Simulation summary

1. monoclinic strontium gallium tantalum oxide (SrGaTaO5) in C2/c, point defect v_Ga, in the growth that favours it most: r2SCAN with HSE06 band edges (remark: further charges may be stable) formation energy (charge -3, Fermi level at VBM) 10.32 eV
2. monoclinic gallium(III) oxide, (C_O–Mg_Ga) defect complex: r²SCAN (remark: the host may rearrange around C_O–Mg_Ga(+3)) metastable (+4/+3) thermodynamic transition level above the valence band edge 0.97 eV
3. orthorhombic calcium palladium oxide (Ca2PdO4) in Pbam, point defect C_O, site 4g at 0.21 0.05 0, in equilibrium with the phases into which the crystal would decompose: r2SCAN with HSE06 band edges (remark: further charges may be stable) formation energy for EF in the middle of the band gap 7.18 eV
4. orthorhombic lanthanum iridium oxide (LaIrO3) in Pnma, (001) face, outermost layer 2 O, subsurface O: r²SCAN azimuthally averaged tensile surface stress 4.1 N/m
5. orthorhombic indium vanadate in Cmcm, point defect Ni_In: r2SCAN with HSE06 band edges (+1/0) thermodynamic transition level above the valence band edge 1.24 eV, (+1/0) thermodynamic transition level below the conduction band edge 3.47 eV, (0/−1) thermodynamic transition level above the valence band edge 1.81 eV, (0/−1) thermodynamic transition level below the conduction band edge 2.90 eV
6. monoclinic lanthanum iron oxide (La3Fe2O10) in C2/m, (110) face, outermost layer O, subsurface Fe, O and La and, on the other side, outermost layer O, subsurface O: r²SCAN mean surface excess energy per unit area 0.78 J m⁻², mean direction-averaged surface stress (tensile positive) 1.0 N/m
7. monoclinic strontium calcium sulfide (SrCa5S6) in C2/m, point defect v_Ca, site 4g at 0 0.33 0: r2SCAN with HSE06 band edges (+2/−1) thermodynamic transition level above the valence band edge 0.65 eV, (+2/−1) thermodynamic transition level below the conduction band edge 2.78 eV, (−1/−2) thermodynamic transition level above the valence band edge 0.85 eV, (−1/−2) thermodynamic transition level below the conduction band edge 2.58 eV
8. hexagonal Ba3O3S4V2 in P6_3: r²SCAN shortest V–O distance 1.69 Å, shortest V–S distance 2.21 Å, shortest Ba–O distance 2.71 Å
9. monoclinic hafnia, (S_O–H_i) defect complex: HSE (remark: a level of S_O–H_i may be missing) metastable (+1/0) thermodynamic transition level above the valence band edge 5.35 eV, metastable (+1/0) thermodynamic transition level below the conduction band edge 0.34 eV, metastable (0/−1) thermodynamic transition level above the valence band edge 2.76 eV, metastable (0/−1) thermodynamic transition level below the conduction band edge 2.93 eV
10. hexagonal magnesium hydroxychloride in P6_3mc: r2SCAN+rVV10 shortest O–H distance 0.97 Å, shortest Mg–O distance 2.09 Å, shortest Mg–Cl distance 2.54 Å
11. CaxLa1−xVO3 (x = 0.125) in Pnma, random substitutional alloy: r2SCAN+U average magnitude of the local V spin moment (atomic spheres) 1.39 Bohr magnetons
12. sinoite (disilicon dinitride oxide), point defect H_i: r²SCAN metastable (+1/0) thermodynamic transition level above the valence band edge 3.59 eV, metastable (0/−1) thermodynamic transition level above the valence band edge 2.62 eV
13. tetragonal titanium rhodium antimonide (Ti5RhSb2) in I4/mcm, (100) face, outermost layer Ti, subsurface Sb: r²SCAN workfunction 4.17 eV
14. tetragonal strontium cobalt arsenide (SrCo2As2) in I4/mmm, (103) face, outermost layer Co, subsurface As: r²SCAN site-projected magnetic moment of the outermost Co atoms 1.79 Bohr magnetons
15. tetragonal strontium calcium bismuth nitride (SrCa2BiN) in P4/mmm, hole trapped by its own lattice distortion: r2SCAN+rVV10 (remark: no self-trapped carrier was found) polaron self-trapping energy 0.00 eV
16. hexagonal La-Pd-Ga compound LaPd6Ga4 in P-6m2, (20-21) face, outermost layer Ga, subsurface Pd2Ga2: r²SCAN workfunction 4.18 eV